When KVO3 (orthorhombic, Pbcm) is measured, the density is 2.848 g/cm³ (calculated from measured cell, X-ray density).
Q: What does r²SCAN give for KVO3 (Pbcn)?
A: The density is 2.70 g/cm³, the energy above competing phases is 9 meV/atom and the cohesive energy is 5.34 eV/atom.

Task: estimate the GGA-PBEsol result for cubic Laves phase HfW₂(311) surface.
Answer: work function 4.13 eV

Task: estimate the r2SCAN+U ΔSCF result for Gd₄Si₃O₁₂ (R3, #146) (site: Gd4).
Answer: Stokes shift of Ce³⁺ 1.05 eV

Task: estimate the r²SCAN result for the (321) surface of Mn3Os4Si (Im-3m).
Answer: surface energy 2.95 J/m²

Task: estimate the r²SCAN result for Ru₂NbIn (Fm3̄m, #225).
Answer: density 10.68 g/cm³, energy above competing phases -92 meV/atom and cohesive energy 5.72 eV/atom

Q: What does r2SCAN, initial state alone give for Zr₅CN₄ (R3̄m, #166) (element: N)?
A: The mean initial-state estimate of the N 1s binding energy is 396.96 eV and the range of the initial-state estimates of N 1s over the sites is 0.12 eV.

Task: estimate the r²SCAN result for a neutral Bi vacancy in BiFeCl4 (P4/nnc) (Bi-rich).
Answer: formation energy 0.50 eV

Task: estimate the r²SCAN result for Mo₁₀Ru₁₅Ir₁₄Zn₂₁ (C2/m, #12) (non-spin-polarized).
Answer: formation energy -0.20 eV per atom

Q: What does GGA-PBEsol give for Au2Al3Pb (P-3m1)?
A: The computed band gap is 0.00 eV.

Q: What does HSE give for Mg₃TeO₆ (Ia3̄, #206)?
A: The magnetic moment is 0.00 μB per atom.

Measurements on RbF (rock salt, Fm-3m) find a bulk modulus of 27.72 GPa (295 K, adiabatic, from single-crystal constants, ultrasonic pulse).
Task: estimate the r2SCAN+rVV10 result for CsCl-type RbF.
Answer: bulk modulus 41 GPa

Task: estimate the LDA result for NiAg2Zn5 (Amm2).
Answer: volume 13.4 Å³ per atom